DFT results

Within G₀W₀@HSE06 with spin-orbit coupling, hexagonal Bi2Ge2Te5 (space group P-3m1) (start: HSE06) is found to have a signed inversion gap at the G0W0 level (negative when bands are inverted) of -1.01 eV.
Within G₀W₀@HSE06 with spin-orbit coupling, Sb₂Po₂Te (space group No. 12) is found to have a signed inversion gap at the G0W0 level (negative when bands are inverted) of 0.37 eV, a G0W0 class margin of 0.37 eV and a persistent inversion energy in the single-shot GW approximation of 0.37 eV.